Task: estimate the WC result for L12 Pt3Ti (-2% uniaxial strain along [110]).
Answer: 589 nm reflectivity 60.93 %, real part of the complex refractive index at 589 nm 5.416, imaginary refractive index (589 nm) 3.780, real part of the complex refractive index at 193 nm 1.383 and imaginary refractive index (193 nm) 1.846

Task: estimate the GGA-PBEsol result for tetragonal BCr2.
Answer: 589 nm reflectivity 60.12 %, real part of the complex refractive index at 589 nm 3.696, real part of the complex refractive index at 193 nm 1.272 and imaginary refractive index (193 nm) 2.391

Task: estimate the GGA-PBEsol result for tetragonal Mg2Y3 (P4/mmm) (at 4.5 GPa).
Answer: 589 nm reflectivity 56.47 %, real part of the complex refractive index at 589 nm 2.927, imaginary refractive index (589 nm) 3.387 and imaginary refractive index (193 nm) 1.717

Q: What does WC give for tetragonal In5RhSc (P4/mmm)?
A: The 589 nm reflectivity is 58.77 %, the real part of the complex refractive index at 589 nm is 3.390, the imaginary refractive index (589 nm) is 3.690, the real part of the complex refractive index at 193 nm is 0.752 and the imaginary refractive index (193 nm) is 2.222.

Task: estimate the r²SCAN result for CdCuTiSe4 (I-4).
Answer: 589 nm reflectivity 29.73 %, real part of the complex refractive index at 589 nm 3.267, imaginary refractive index (589 nm) 0.624, real part of the complex refractive index at 193 nm 1.819 and imaginary refractive index (193 nm) 1.416

Q: What does GGA-PBEsol give for monoclinic FN2Rb2 (C2/m)?
A: The 589 nm reflectivity is 0.546 %, the real part of the complex refractive index at 589 nm is 1.140, the imaginary refractive index (589 nm) is 0.074, the real part of the complex refractive index at 193 nm is 1.674 and the imaginary refractive index (193 nm) is 0.056.

Q: What does OFR2 give for CrB-type NbB (Cmcm) (+2.25% biaxial strain in the (001) plane)?
A: The 589 nm reflectivity is 51.36 %, the real part of the complex refractive index at 589 nm is 3.213, the imaginary refractive index (589 nm) is 2.945, the real part of the complex refractive index at 193 nm is 1.867 and the imaginary refractive index (193 nm) is 2.366.

Task: estimate the GGA-PBEsol result for tetragonal Al3Co3Ni2Ti2 (P4mm) (at 4 GPa).
Answer: 589 nm reflectivity 50.02 %, real part of the complex refractive index at 589 nm 3.129, imaginary refractive index (589 nm) 2.827, real part of the complex refractive index at 193 nm 1.544 and imaginary refractive index (193 nm) 2.292

Q: What does HSE06+BSE give for cubic GeO3Si (Pm-3m)?
A: The 589 nm reflectivity is 21.44 % and the real part of the complex refractive index at 589 nm is 2.725.

Task: estimate the rev-vdW-DF2 result for CsAgCdS2 (I-4m2).
Answer: 589 nm reflectivity 21.30 %, real part of the complex refractive index at 589 nm 2.667, imaginary refractive index (589 nm) 0.329, real part of the complex refractive index at 193 nm 2.006 and imaginary refractive index (193 nm) 1.956

Q: What does r²SCAN give for tetragonal FeGa5Ta (P4/mmm) (-1.5% biaxial strain in the (001) plane)?
A: The 589 nm reflectivity is 49.23 %, the real part of the complex refractive index at 589 nm is 3.350, the imaginary refractive index (589 nm) is 2.733, the real part of the complex refractive index at 193 nm is 1.637 and the imaginary refractive index (193 nm) is 3.183.

Task: estimate the GGA-PBEsol result for tetragonal InMnPt6 (P4/mmm) (+1.8% shear strain between [110] and [001]).
Answer: 589 nm reflectivity 62.45 %, real part of the complex refractive index at 589 nm 3.875, imaginary refractive index (589 nm) 4.184, real part of the complex refractive index at 193 nm 1.791 and imaginary refractive index (193 nm) 1.729

Task: estimate the G0W0+BSE result for cubic Ba2MgO6Se (Fm-3m).
Answer: 589 nm reflectivity 11.91 % and real part of the complex refractive index at 589 nm 2.054

Task: estimate the r²SCAN result for Mo2FeB2 (P4/mbm) (+2.4% biaxial strain in the (110) plane, other dimensions held).
Answer: 589 nm reflectivity 55.68 %, real part of the complex refractive index at 589 nm 3.364, imaginary refractive index (589 nm) 3.364, real part of the complex refractive index at 193 nm 1.786 and imaginary refractive index (193 nm) 2.546

Task: estimate the r²SCAN result for cubic AlCr3Mo4Nb8 (Pm-3m).
Answer: 589 nm reflectivity 58.05 %, real part of the complex refractive index at 589 nm 3.871, imaginary refractive index (589 nm) 3.631, real part of the complex refractive index at 193 nm 0.973 and imaginary refractive index (193 nm) 2.925

In experiments on Ag2O (Pn-3m), the refractive index is 2.7.
Q: What does GGA-PBEsol give for orthorhombic Ag2O (Imma)?
A: The 589 nm reflectivity is 31.52 %, the real part of the complex refractive index at 589 nm is 3.202, the imaginary refractive index (589 nm) is 1.023, the real part of the complex refractive index at 193 nm is 1.476 and the imaginary refractive index (193 nm) is 1.283.